the gas-phase reaction ZnMe(OH) → ZnMe + OH was studied in r2SCAN-D4//PBE0-D3(BJ) (remark: not checked against measurements), where its bond strength as the dissociation enthalpy at T = 298 K equals 417.0 kJ mol⁻¹. Within ωB97M(2)//PBE0-D3(BJ), the gas-phase reaction Ti(NMe2)3(OMe) → Ti(NMe2)3 + OMe (remark: not checked against measurements) is found to have a bond strength as the dissociation enthalpy at T = 298 K of 444.8 kJ mol⁻¹. Au on Si's site next to interstitial H in diamond cubic Si (Fd-3m) (net spin 1 μB at charge +1 and 2 μB at charge 0) was studied in r²SCAN (remark: the spin is unsure; this method missed its lab check), where its E(+1/0) - E_VBM equals 0.09 eV and its E_CBM - E(+1/0) equals 0.69 eV. Within HSE06-D3(BJ)//r2SCAN+rVV10, the etch step (*Ge)3GeCl + H2O(g) + H2O(g) → (*Ge)3Ge(OH) + HCl(g) + H2O(g) (H2O replacing Cl, with a second H2O as the proton's relay) on Ge(111):Cl (1 Cl per top Ge) (1.25 nm² cell) (remark: its k-points omit Γ, so the gap may be too wide) is found to have a vacuum-aligned lowest unoccupied level of the product slab, free of gaseous products of -4.75 eV.